Simulation summary

1. C16H16BeN2O3 [P-1]: r2SCAN+rVV10 energy above hull 178 meV/atom, cohesive energy 5.09 eV/atom, density 1.40 g/cm³
2. KSrScSi2O7 [P21/c]: DFT-r2SCAN shear modulus 53.5 GPa, Young's modulus 136 GPa, Poisson ratio 0.27, density 3.59 g/cm³, hydrostatic bulk modulus 97.2 GPa, universal anisotropy index 0.52
3. Mn2Fe7 [P-3m1]: DFT-r2SCAN magnetic moment 2.91 μB per atom
4. YMgRh2 [Fm-3m]: DFT-r2SCAN bulk modulus 119 GPa
5. K5BiO5 [C2/c]: DFT-r2SCAN electrons per atom (filled shells, K 3p) 6.0, band centre from the valence band top (filled shells, K 3p) -12.44 eV, electrons per atom (filled shells, Bi 6s) 1.0, band centre from the valence band top (filled shells, Bi 6s) -7.81 eV, electrons per atom (filled shells, Bi 6p) 1.2, band centre from the valence band top (filled shells, Bi 6p) -2.80 eV
6. LaNiN [P4_2/mmc]: DFT-r2SCAN formation energy -0.95 eV per atom
7. BaAu [Pm-3m]: DFT-r2SCAN nearest neighbours (Ba–Au) 3.45 Å
8. KSr2Cd2Sb3 [Pnma]: r2SCAN+rVV10 gap slope with pressure -11.9 meV/GPa, calculated gap slope with log volume 0.42 eV, calculated least direct gap slope with log volume 0.42 eV, hydrostatic bulk modulus 35.2 GPa
9. TiRu3Be8 [P3m1]: DFT-r2SCAN states at the Fermi level 0.39 per eV per atom
10. CeMoO4Cl [P2_1/c]: r2SCAN+U magnetisation 0.11 T
11. CaGeS2 [Pmn21]: DFT-r2SCAN nearest neighbours (Ge–S) 2.51 Å, nearest neighbours (Ca–S) 2.80 Å
12. C8H14AgNO5S [P-1]: r2SCAN+rVV10 hole mass (at 4° from [011]) 1.4 m_e, hole mass (at 24° from the normal to the ac plane) 3.0 m_e, hole mass (along a) 27 m_e
13. K4MgF5 [I4/m]: DFT-r2SCAN magnetisation 0.026 T, spin polarisation at Fermi level -38 %
14. NpSnF6 [Fm-3m]: DFT-r2SCAN energy above hull 113 meV/atom, cohesive energy 4.92 eV/atom, density 4.13 g/cm³, formation energy with spin-orbit coupling -3.300 eV/atom
15. Na2SrZrCl8 [P2/m]: r2SCAN+rVV10 formation energy -2.31 eV per atom
16. NdPdZn [P-62m]: DFT-r2SCAN interband ε2 (0.5 eV) 99, interband ε2 (0.75 eV) 57, interband ε2 (1 eV) 39, interband ε2 (1.25 eV) 22, interband ε2 (1.5 eV) 18, interband ε2 (2 eV) 15
17. CsLaMgI6 [P312]: r2SCAN+rVV10 energy above hull 77 meV/atom, cohesive energy 3.26 eV/atom, density 3.95 g/cm³, formation energy with spin-orbit coupling -1.515 eV/atom
18. BiPdCl6 [C2/m]: r2SCAN+rVV10 electrons per atom (filled shells, Bi 6s) 2.0, band centre from the valence band top (filled shells, Bi 6s) -9.94 eV, electrons per atom (filled shells, Bi 6p) 1.8, electrons per atom (filled shells, Pd 4d) 8.5, band centre from the valence band top (filled shells, Pd 4d) -3.57 eV, electrons per atom (filled shells, Cl 3p) 5.4
19. Cs2RbGaO3 [C2/m]: DFT-r2SCAN electron mass (along [101]) 0.35 m_e, electron mass (along b) 0.36 m_e, electron mass (along [10−1]) 0.45 m_e
20. Ta4ZnAlC2 [P-6m2]: DFT-r2SCAN (remark: metallic, and in good metals electrons carry most of the heat) bulk over shear modulus 1.77, longitudinal sound speed 5.35 km/s, transverse sound speed 3.04 km/s, mean sound speed 3.38 km/s, Debye temperature 415 K, minimum lattice thermal conductivity 1.1 W/(m K)
21. Rb2WBr4Cl2 [C2/m]: r2SCAN+U+rVV10 electron density of states mass 4.2 m_e, effective density of conduction states at 300 K 2.2e+20 per cm³, distance to the next conduction band of its spin 1.01 eV, hole mass 2.7 m_e, hole density of states mass 2.6 m_e, effective density of valence states at 300 K 1e+20 per cm³
22. C4H16Fe3N4Se4 [C2/c]: r2SCAN+rVV10 formation energy -0.28 eV per atom
23. MgMn4Si8O22 [P1]: r2SCAN+U distance to the next valence band of its spin 0.40 eV
24. LaPt2As2 [P4/nmm]: DFT-r2SCAN plasma frequency 3.85 eV, rms Fermi velocity 6.67 ×10⁵ m/s, resistivity times mean free path 22.9 ×10⁻¹⁶ Ω m², lowest plasma frequency 2.50 eV, highest plasma frequency 4.37 eV, resistivity times mean free path along best axis 17.7 ×10⁻¹⁶ Ω m²
25. GaBrF [P-1]: r2SCAN+rVV10 hole mass (at 6° from b) 0.89 m_e, hole mass (at 7° from [10−1]) 8.6 m_e, hole mass (at 18° from [1−11]) 13 m_e
26. NbVCP [P63mc]: DFT-r2SCAN interband ε2 (3 eV) 14, interband ε2 (5 eV) 10
27. V6Zn2C [P-62m]: DFT-r2SCAN states at the Fermi level per eV per atom of its element (V 3d) 1.06, states at the Fermi level per eV per atom of its element (Zn 3d) 0.038, states at the Fermi level per eV per atom of its element (C 2p) 0.12
28. PdIn6Bi2 [P-62m]: r2SCAN+rVV10 states at the Fermi level per eV per atom of its element (Pd 4d) 0.16, states at the Fermi level per eV per atom of its element (In 5s) 0.14, states at the Fermi level per eV per atom of its element (In 5p) 0.26, states at the Fermi level per eV per atom of its element (Bi 6s) 0.056, states at the Fermi level per eV per atom of its element (Bi 6p) 0.40
29. Y2MgNi2 [Cmmm]: DFT-r2SCAN bulk modulus 66 GPa
30. AgCd2GaS4 [I-42m]: GW (G₀W₀@r2SCAN) calculated least direct gap 2.21 eV, quasiparticle weight at valence top 0.77, quasiparticle weight at conduction bottom 0.81, calculated band gap with spin-orbit coupling 2.20 eV, calculated least direct gap with spin-orbit coupling 2.20 eV; vs measured: AgCd2GaS4 (orthorhombic, Pmn21): optical gap 2.15 eV (300 K)
31. 1T-SnSeS: r2SCAN+rVV10 shear modulus 21.1 GPa, Young's modulus 52.5 GPa, Poisson ratio 0.24, density 5.15 g/cm³, hydrostatic bulk modulus 25.1 GPa, universal anisotropy index 4.5
32. Ca3TeO6 [R-3]: DFT-r2SCAN energy above hull 30 meV/atom, cohesive energy 5.15 eV/atom, density 4.30 g/cm³, formation energy with spin-orbit coupling -2.583 eV/atom